DFT results

With r2SCAN+rVV10 with HSE06 band edges, we obtain for a selenium-for-tellurium substitution in BaTe₂ in No. 140 an acceptor ionization energy (−1/0) of 1.00 eV and an Ec − ε(−1/0) of 0.12 eV.

Calculations on antisite zirconium on the strontium sublattice in tetragonal perovskite SrZrO₃ with r2SCAN with HSE06 band edges (remark: further charges may be stable; The perfect crystal gains by a distortion that a defect or a carrier set off in another calculation, so it is probably unstable at 0 K, and these numbers are for the undistorted form) yield an ε(+1/+2) − Ev of 4.50 eV and an Ec − ε(+1/+2) of 0.72 eV.

With DD-RSH-CAM, we obtain for a missing nitrogen atom in InAl₇N₈ in No. 8 (at (0.03, 0.27, 0.19) on the 4b Wyckoff position) (remark: further charges may be stable) an ε(+2/+3) − Ev of 0.72 eV, an Ec − ε(+2/+3) of 4.56 eV, an ε(+1/+2) − Ev of 0.96 eV, an Ec − ε(+1/+2) of 4.32 eV, an ε(0/+1) − Ev of 4.32 eV and a donor ionization energy (0/+1) of 0.95 eV.

With HSE06, we obtain for antisite gallium on the lanthanum sublattice in orthorhombic LaGaO₃ in No. 62 an ε(0/+2) − Ev of 0.77 eV, an Ec − ε(0/+2) of 4.65 eV, an ε(−2/0) − Ev of 3.68 eV and an Ec − ε(−2/0) of 1.73 eV.

With HSE06, we obtain for hydrogen in an interstitial position in Cu₃GaAl₂Se₆ in No. 5 an ε(−1/+1) − Ev of 0.95 eV and an Ec − ε(−1/+1) of 0.96 eV.

With HSE06, we obtain for a fluorine-for-selenium substitution in Cu₂CdSiTeSe₃ in No. 8 (at (0.36, 0.28, 0.22) on the 4b Wyckoff position) an ε(0/+1) − Ev of 1.36 eV and a donor ionization energy (0/+1) of 0.01 eV.

Calculations on a niobium-for-molybdenum substitution in monoclinic HfMo₂O₈ in No. 15 with HSE06 yield an ε(+1/+2) − Ev of 1.08 eV, an Ec − ε(+1/+2) of 3.29 eV, an ε(−1/+1) − Ev of 1.51 eV and an Ec − ε(−1/+1) of 2.87 eV.

With HSE06, we obtain for a magnesium-for-gallium substitution in Ag₂Ga₂Te₃Se in No. 5 an acceptor ionization energy (−1/0) of 0.03 eV and an Ec − ε(−1/0) of 1.23 eV.